Calculated properties

GGA-PBEsol predicts that InGaAsP (space group Pm) (2 + 2 superlattice) has a calculated band gap of 0.3 eV.
LDA gives Ir<sub>2</sub>Pd<sub>3</sub> (space group Immm) a calculated band gap of 0.0 eV.
rev-vdW-DF2 predicts that AlInB<sub>2</sub>Sb<sub>4</sub> (space group P-4m2) (1 + 1 superlattice) has a calculated band gap of 0.0 eV.
GGA-PBEsol gives VGeO<sub>4</sub> (space group Cmmm) (1 + 1 superlattice) a calculated band gap of 0.0 eV.
HSE06@PBE predicts that Ga<sub>3</sub>AlSb<sub>4</sub> (space group Amm2) has a calculated band gap of 0.8 eV.
WC predicts that Mg<sub>2</sub>RbAgF<sub>6</sub> (space group P4/mmm) (2 + 2 superlattice) has a calculated band gap of 2.5 eV.
GGA-PBEsol gives HfZrGeSiS<sub>2</sub> (space group P-4m2) (2 + 2 superlattice) a calculated band gap of 0.0 eV.
GGA-PBE predicts that BaGa<sub>4</sub> (space group I4/mmm) has a calculated band gap of 0.0 eV.
HSE06@PBE gives Ga<sub>4</sub>P<sub>3</sub>As (space group Amm2) a calculated band gap of 1.9 eV. Measurements on GaP0.75As0.25 (alloy, F-43m) find a band gap of 2.12 eV (300 K, indirect, single-crystal epitaxial film, optical measurement).